Computed values

formula & symmetry & case & theory & remark & result \\
\hline
the reaction Si2H6* → 2 SiH3* on Co/Si-terminated CoSi(100) precovered with 2.6 acac per nm² & - & 1.56 nm² cell, acac: acetylacetonate & rev-vdW-DF2 & this method missed its lab check on clean surfaces' barriers; the barrier may be too high, as the path starts above the reactants' lowest state & reverse activation barrier from the separately adsorbed products 1.47 eV; energy of the transition state relative to the gas-phase reactant 0.66 eV \\
amorphous oxide of In and Zn in the atomic ratio 1:3 & - & O atom (bonded to 2 In and 2 Zn; 3.41 Å from the defect) at an O vacancy (charge +2; the missing O was bonded to 1 In and 3 Zn; nearest metals Zn at 2.1 Å, Zn at 2.1 Å, In at 2.5 Å, Zn at 2.8 Å and In at 3.3 Å) & DFT (r2SCAN) & not checked against measurements; a learned potential made the glass; without the cell's charged background, about 0.2 eV higher per unit of positive charge; with the core hole its sign may differ & initial-state O 1s binding-energy shift (relative to its element's mean in the defect-free film) -0.15 eV; initial-state O 1s binding-energy shift (relative to the same atom without the defect) -0.11 eV \\
CH3OH* → CH3O* + H* on Cp-precovered Mo(321) (2.4 Cp/nm²) & - & 1.67 nm² cell & harmonic transition-state theory on RPBE//rev-vdW-DF2 & the layer has a lower arrangement that the search missed; any barrier to entering the layer is left out & log10 of the reaction probability per collision from the gas (300 °C, if the layer doesn't block it) -7.6 \\
hexagonal gallium(III) nitride & - & substitutional Pd impurity at the Ga site, charge -1, spin 1, about Cs symmetry, nucleus: Ga with 4 N at 1.91 to 1.97 Å, 3.2 Å from the atom with the most spin, mean of 2 alike & hybrid DFT (HSE06) & the isotropic part lacks core polarization & isotropic ⁶⁹Ga hyperfine coupling a -14.5 MHz; axial ⁶⁹Ga hyperfine coupling b (A∥ = a + 2b) -0.54 MHz \\
alpha-bismuth triselenide & - & P interstitial defect & hybrid DFT (HSE06) & - & distance from the P atom to its nearest neighbour, Se (charge +5) 2.18 Å; distance from the P atom to its nearest neighbour, Se (charge +3) 2.27 Å; distance from the P atom to its nearest neighbour, Se (charge -1) 2.21 Å \\
C at an interstitial site near the interface between (1-100)-oriented 4H-SiC and its SiO2 overlayer & - & 1.2 Å into the amorphous SiO2 from interface 2, bonded to 1 C + 3 Si at charge +2, bonded to 4 Si at charge -2, Fermi level at the VBM of 4H-SiC, against graphite & DFT (r2SCAN) & one site in one model; includes a wider rearrangement of the stack; the defect moves or rebonds away from this site; not checked against measurements & formation energy (charge +1) 1.65 eV; formation energy (charge -1) 3.83 eV; formation energy (charge -2) 6.60 eV \\
protolytic elimination of HCl from BCl2OCH3 + CH3OH to form BCl(OCH3)2 in the gas phase & - & - & PBE0-D3(BJ)//ωB97X-D3(BJ) & the same calculation in ωB97M-V missed its lab check on activation energies & activation enthalpy at 298 K (from separated reactants, singlet path) 16.2 kJ/mol \\
SiO2(101) (α-cristobalite, 4.9 single silanols/nm²) & - & gain peak (mostly the O-H stretch of weakly hydrogen-bonded OH bonded to Si; the highest in wavenumber of 3 such) in the infrared difference spectrum (after less before, reacting groups only, field normal to the surface, 20 cm-1 line width) of the step O-H* + HfCp2Cl2 → O-Hf(C5H5)2Cl* + HCl, 1.6 nm² cell & r2SCAN+rVV10 & not checked against measurements; the product may have lower forms & infrared intensity gained (per cell, as that of one line of the same height) 65 km/mol \\
CCCC(CF2)O* → CCCC(CF)O* + F* on Al/Cu-terminated θ-CuAl2(101) & - & - & harmonic transition-state theory on r2SCAN+rVV10//rev-vdW-DF2 & the same calculation in rev-vdW-DF2 missed its lab check on barriers; the surface itself rearranges & log10 of the forward rate constant in s⁻¹ (200 °C) 9.7; log10 of the forward rate constant in s⁻¹ (300 °C) 10.2; log10 of the forward rate constant in s⁻¹ (400 °C) 10.5; log10 of the backward rate constant in s⁻¹ (300 °C, per site at unit coverages) -3.3 \\
SiH2I2 adsorbed on Si-terminated PtSi(011) (axes b < a < c) precovered with 4.4 PF3 per nm² & - & 1.58 nm² cell & optB88-vdW//rev-vdW-DF2 & the same calculation in rev-vdW-DF2 missed its lab check on clean surfaces; the layer has a lower arrangement that the search missed; the search may have missed a lower arrangement of the layer & adsorption energy (negative if bound) -0.72 eV \\
a-InGaZnO4 obtained at a quenching rate of 3 K ps⁻¹ & - & O atom (bonded to 2 In and 1 Ga; 3.84 Å from the defect) at interstitial H (charge -1; as a hydroxyl; nearest metals Zn at 2.5 Å, In at 2.6 Å, In at 2.7 Å, In at 2.7 Å and In at 2.7 Å) & HSE06 on r2SCAN geometries & such values missed their lab check; a learned potential made the glass; metals trap two of the electrons, and in HSE06 such forms are almost never as stable as charge +1; includes a lasting rearrangement of the glass & quadrupole coupling C_Q of ¹⁷O 5.60 MHz \\
clean Ta(110) surface after uptake of 3.3 Cl atoms/nm² & - & removal of one surface atom as Ta(g), 0.92 nm² cell & r2SCAN+rVV10 & not checked against measurements; an upper bound & removal energy (at the easiest site found, with any ligands taken from the surface) 10.09 eV \\
hydroxylated monoclinic HfO2(-111), with 2.3 terminal OH, 2.3 bridging OH and 2.3 H2O per nm² & - & surface O atom (bonded to 2 H and Hf; donating an H bond to Cl; 0.2 Å above the adsorbate-free surface's top heavy atom) beside reacted HCl (split into Cl (on Hf) and H (on O)), coverage 0.76 per nm² & r2SCAN ΔSCF on r2SCAN+rVV10 geometries & its lab check passed, but had no case like this; other products may be lower & core-level O 1s binding energy (from the vacuum level of the adsorbate-free surface, calibrated to one measured line) 538.57 eV; core-level O 1s binding-energy shift (relative to the substrate's own line) 3.83 eV; initial-state part of the O 1s shift (relative to the substrate's own line) 1.97 eV; final-state (screening) part of the O 1s shift (relative to the substrate's own line) 1.86 eV \\
hafnium monocarbide & Fm-3m & substitutional Cd impurity at the C site & RPBE on r2SCAN geometries & not checked against measurements & solution energy (against bulk Cd and diamond) 5.90 eV \\
the D022 Al3Ti(112) / 7 atomic planes of N-terminated rock-salt TiN(111) / D022 Al3Ti(112) junction & - & listed from the bottom up, matched at 3:10:3 surface cells, strained by up to 2.9%, each crystal's close-packed rows turned from the last one's by 28° then 28°, the two leads aligned & RPBE & the same calculation in r2SCAN missed its lab check; an idealized interface; a lower structure may exist & work of adhesion (between the TiN and the upper Al3Ti) 2.79 J/m² \\
β-Si3N4(0001) with surface densities of 6.0 NH2/nm² and 6.0 NH/nm² & - & etch step (*N)SiF3 + ClF3(g) → *N(ClF2) + SiF4(g) (ClF3 breaking the last Si-N back bond; once the site has reacted with 2 HF), 1.50 nm² cell & rev-vdW-DF2//r2SCAN+rVV10 & not checked against measurements & reaction energy (from the separated reactants to the separated products) -2.55 eV \\
aqueous H2O2 etch step on an oxidized Nb nitride surface (cluster NbO(OH)2-NHNbO(OH)2, Nb-N bond broken, O-O bond kept) & - & 3 further explicit waters, etchant at 1 mol/L, a path on which the metal first binds the new group & r2SCAN-D4/SMD//B3LYP-D4 & this method missed its lab check; the change with temperature is unreliable; the metal has fewer neighbors than in many solids, so may react far more easily than its film; the metal may hold too few waters; ωB97M-V's barriers on metals are below measured ones; forms with a further bridge, which can be much lower, were left out & log10 of the Eyring rate per bond in s⁻¹ (80 °C, 1 mol/L of etchant) 12.1 \\
an O vacancy with added F near the interface of Al2SiO5 on GaN(0001) & - & 0.8 Å into the amorphous Al2SiO5 from interface 1, the Ga face, (0001), of GaN against Al2SiO5 & DFT (r2SCAN) & one site in one model; not checked against measurements & binding energy (positive if bound) relative to a free F atom (charge +1 before and after) 6.29 eV; binding energy (positive if bound) relative to a free F atom (Fermi level at the CBM of GaN) 6.12 eV \\
(2×1) Ge(100) with one chlorine atom chemisorbed on each atom of the surface dimers & - & etch step (*Ge)2GeCl2 + H2O(g) → (*Ge)GeCl2(OH) + *GeH (H2O breaking the Ge-Ge back bond; once the site has reacted with 1 Cl2), 1.28 nm² cell & rev-vdW-DF2//r2SCAN+rVV10 & r2SCAN+rVV10 missed its lab check on barriers; a higher saddle may lie on the way; includes the strain of a crowded layer; the saddle covers only a later part of the step & activation barrier (from the adsorbed state) 0.70 eV; transition-state energy (relative to the separated reactants) 0.28 eV; overall barrier (largest rise from any state to a later one) 0.70 eV \\
splitting of adsorbed CH3CH2CHC into adsorbed CH3CHCHC and one hydrogen adatom on the silicon-terminated (10-11) plane of hexagonal MoSi2 & - & - & optB88-vdW//rev-vdW-DF2 & the same calculation in rev-vdW-DF2 missed its lab check & activation barrier from the adsorbed reactant 1.34 eV \\
Si0.5Ge0.5(100)-(2×1), with one F on each dimer atom & - & etch step F2(g) → F (on a further Ge) + F (on the site's neighbour Si and a further Ge), with the surface's Si-Ge parted (the first reaction of F2 near the Si-Si back bond of (*Si)2SiF2; once the site has reacted with 1 F2), near the site: one Si that starts bonded to Si at 2.33, Ge at 2.39, Ge at 2.39 and Ge at 2.40 Å, 1.22 nm² cell & HSE06-D3(BJ)//r2SCAN+rVV10 & its k-points omit Γ, so the gap may be too wide; one random arrangement of the alloy & calculated gap of the thin slab with its surface states (before the step) 1.91 eV; highest occupied level of the slab (before the step, relative to vacuum) -7.36 eV; lowest unoccupied level of the slab (before the step, relative to vacuum) -5.45 eV; calculated gap of the thin slab with its surface states (at the transition state) 1.59 eV; calculated gap of the thin slab with its surface states (with the products adsorbed) 1.63 eV \\
ordered GeSe0.25S0.75 & P-1 & Mg interstitial defect, an ordered alloy, with the pure elements as reservoirs & hybrid DFT (HSE06) & a lower state may be missing; the guest may have taken a host atom's site; not checked against measurements & formation energy with Fermi level in mid gap 0.02 eV; most stable charge with Fermi level in mid gap 0.00 e; formation energy with Fermi level at valence band top (charge 0) 0.02 eV \\
a-GeSe & - & reaction Ge-Se + CH3OH → Ge-OCH3 + H-Se of one molecule with one Ge-Se bond, at one 2.58 Å bond picked as typical, with the attacked Ge bonded to 2 Se and 1 Ge, and the leaving Se to 3 Ge at angles of 92° and 93° to the bond, at the transition state & r2SCAN+rVV10 & a learned potential made the glass; other bonds change too & Bader charge of the attacked Ge 0.87 e; Bader charge of the leaving Se -0.52 e; Bader charge of the molecule's O -1.17 e; Bader charge of the transferred H 0.25 e \\
Si(001)-2×1 with all other surface sites capped by H & - & band of the symmetric Si-H stretch of SiH3 bonded to Ge (one mode per cell) at the reacting site after the step SiH3CH3(g) → SiH3* + CH3* (at the two atoms of one dimer (bare Si and bare Ge)), 2.4 nm² cell & r2SCAN+rVV10 & not checked against measurements; the product may have lower forms & infrared intensity (per cell, field normal to the surface) 33 km/mol \\
an NbOI2-type monolayer of NbOF2 & - & relaxed from a polar start & DFT (r2SCAN) & not checked against measurements; another form is lower than the polar one & calculated band gap 0.54 eV \\
ordered GeSe0.75S0.25 & P-1 & substitutional Ir impurity at the Ge site, an ordered alloy, on the 2i site with 1 S + 2 Se neighbours at a mean 2.53 Å & r2SCAN+rVV10 & - & Bader charge of the Ir atom (defect charge +1) 0.11 e; Bader charge of the Ir atom (defect charge 0) 0.01 e; Bader charge of the Ir atom (defect charge -1) -0.11 e; Bader charge of the Ir atom (defect charge -2) -0.22 e; Bader charge of the Ir atom (defect charge -3) -0.35 e \\
gaseous BMe2(NiPr2) & - & name: (diisopropylamino)dimethylborane & ωB97M-V//ωB97X-D3(BJ) & - & change in the cation's energy on relaxing from the neutral's geometry -0.66 eV \\
2H-aluminum nitride & - & pair made of a substitutional Sc impurity at the Al site and the N self-interstitial, charge +2, spin 1/2, about Cs symmetry & hybrid DFT (HSE06) & - & net spin on all the Al atoms 0.07 electrons; net spin on all the N atoms 0.91 electrons; net spin on all the Sc atoms 0.02 electrons \\
amorphous oxide of Ga and Zn in the atomic ratio 5:1 & - & O atom (bonded to 2 Ga and 1 Zn; 2.82 Å from the defect) at an O vacancy holding two H (charge 0; as two H on metals; the missing O was bonded to 3 Ga; nearest metals Ga at 1.9 Å, Ga at 2.1 Å, Ga at 2.6 Å, Ga at 3.0 Å and Ga at 3.4 Å) & LAK on r2SCAN geometries & such values missed their lab check; a learned potential made the glass; the sign means little, as η is near 1 & quadrupole coupling C_Q of ¹⁷O 5.03 MHz \\
dissociation of adsorbed RuF5 into adsorbed RuF4 and F on NH-precovered Ru(0001) (7.9 NH per nm²) & - & 1.02 nm² cell & RPBE//rev-vdW-DF2 & the layer rearranges into a higher form than its reference, and a lower one may exist & activation barrier from the adsorbed reactant 0.54 eV; energy of the transition state relative to the gas-phase reactant -1.53 eV; energy of the transition state less that on the clean surface, both relative to the gas 1.03 eV \\
amorphous oxide of In and Ga in the atomic ratio 1:2 & - & O atom (bonded to 3 In and 1 Ga; 3.75 Å from the defect) at an O vacancy (charge +2; the missing O was bonded to 2 In and 1 Ga; nearest metals Ga at 2.0 Å, In at 2.1 Å, In at 2.5 Å, In at 3.0 Å and In at 3.2 Å) & HSE06 on r2SCAN geometries & such values missed their lab check; a learned potential made the glass; the sign means little, as η is near 1 & quadrupole coupling C_Q of ¹⁷O 5.37 MHz \\
interstitial H in a non-crystalline In-Ga-Zn mixed oxide (In:Ga:Zn = 2:1:1 by moles of metal) & - & 171-atom sample no. 6, Fermi level at the conduction band minimum, against ½H2 & HSE06 (relaxed in HSE06) & a learned potential made the glass; the activation energy is too high, to judge by measurements & lowest formation energy plus long-range migration barrier (charge +1) 0.14 eV \\